{"compound": "H–Si(100)(2×1) with one Si–H bond per dimer atom", "system": "surface Si atom (bonded to H and 2 Si, and to C of the adsorbate; 0.1 Å above the adsorbate-free surface's top heavy atom) beside reacted CO2 (inserted into a surface Si-Si bond), adsorbed at an areal density of 0.85/nm²", "method": "r²SCAN ΔSCF on r²SCAN+rVV10 geometries", "remark": "other products may be lower", "silicon 2p3/2 ionisation energy referred to the adsorbate-free surface's vacuum level after calibration against a single measured line [eV]": 104.40, "Si 2p3/2 chemical shift referenced to the substrate's own Si 2p3/2 line [eV]": 0.55, "Si 2p3/2 initial-state shift vs. the substrate line [eV]": 0.06, "Si 2p3/2 final-state shift vs. the substrate line [eV]": 0.49}